compound	space group	theory	n(0)	ε∞	n(589 nm)	birefringence Δn at long wavelengths	birefringence value (Δn) at λ = 589 nm	Abbe value
monoclinic CaAg4Cl6	Cm	r2SCAN+rVV10 shifted to the HSE06 gap	1.94	3.76	1.99	0.053	0.062	28